{"formula": "amorphous InGaZnO4", "case": "Zn atom (bonded to 4 O; 2.50 Å from the defect) at interstitial H (charge +1; as a hydroxyl; nearest metals Zn at 2.5 Å, Ga at 2.5 Å, In at 2.6 Å, Zn at 2.6 Å and In at 2.9 Å)", "xc": "DFT (r2SCAN)", "remark": "not checked against measurements; a learned potential made the glass; includes a lasting rearrangement of the glass; without the cell's charged background, about 0.2 eV higher per unit of positive charge; with the core hole its sign may differ", "initial-state Zn 1s binding energy relative to the average for zinc in the defect-free film [eV]": 0.23, "initial-state zinc 1s core-electron binding energy minus that of the same atom without the defect [eV]": 0.21}